ordered Ge$_{0.75}$Sn$_{0.25}$ [P$\bar{3}$m1] (+1.6% biaxial strain in the (0001) plane) was studied in DFT (PBE), where its lowest optical-branch frequency at the BZ center (negative for an imaginary mode) equals 37.33 cm-1.